DFT results

the gas-phase protolysis ScCp2Cl + HCOOH → Sc(HCOO)CpCl + CpH
functional: PBE0-D3(BJ)//ωB97X-D3(BJ)
remark: the same calculation in ωB97M-V missed its lab check on activation energies
activation enthalpy at 298 K (from separated reactants, singlet path): -22.7 kJ/mol

monolayer h-BN, reaction H2O → OH* + H* (dissociative adsorption), 1.35 nm² cell
functional: rev-vdW-DF2//r²SCAN+rVV10
remark: r2SCAN+rVV10 missed its lab check on barriers
activation barrier (from the adsorbed state): 1.45 eV
transition-state energy (relative to the separated reactants): 1.32 eV
reverse barrier: 0.26 eV
overall barrier (largest rise from any state to a later one): 1.45 eV